{"formula": "Ni at the coincidence interface of Cu(111) with N-terminated WC-type TaN(0001)", "case": "substituting on the most open Cu site, one solute atom per 0.66 nm², matched at 4:3 surface cells, rotated by 30°, TaN strained by -0.6% and -0.6%", "xc": "r2SCAN", "remark": "not checked against measurements; an idealized interface, with no sites tried inside the TaN", "ΔE_seg (bulk Cu substitutional reference, negative = exothermic segregation) [eV]": 0.02}
{"formula": "Zn-doped Cu Σ5 (310)[001] symmetric tilt grain boundary (fcc)", "case": "most open Cu substitutional site, solute coverage 1/0.81 nm⁻²", "xc": "r2SCAN", "remark": "this method missed its lab check", "ΔE_seg (bulk Cu substitutional reference, negative = exothermic segregation) [eV]": -0.18}
{"formula": "Si at the coincidence interface of Cu(111) with Ti-terminated TiN(111)", "case": "one solute atom per 0.66 nm², matched at 4:3 surface cells, rotated by 30°, TiN strained by -2.4% and -2.4%", "xc": "r2SCAN", "remark": "not checked against measurements; an idealized interface, with no sites tried inside the TiN", "solute binding energy at the most stable site relative to a substitutional site in bulk Cu, negative if bound [eV]": -0.59}
{"formula": "Cl atom at the Cu/Ta2N coincidence interface with Cu(111) parallel to Ta-terminated trigonal Ta2N(0001)", "case": "substitution at the most open Cu site, coverage one solute per 0.72 nm², 13 and 9 surface cells matched, relative rotation 13.9°, Ta2N strained -1.2% and -1.2%", "xc": "r2SCAN", "remark": "not checked against measurements; an idealized interface, with no sites tried inside the Ta2N", "ΔE_seg (bulk Cu substitutional reference, negative = exothermic segregation) [eV]": 0.02}